Simulation summary

r2SCAN with HSE06 band edges run on IrSr on amorphous Al2O3 (remark: a learned potential made the glass; doubtful) finished: φ_Bp = 5.11 eV